Formula  Symmetry  System  Functional  Electron affinity χ [eV]
Hg₃Cd₂ZnS₃Te₃  Cm  (010)-oriented surface, 13.0 Å film  HSE06  4.5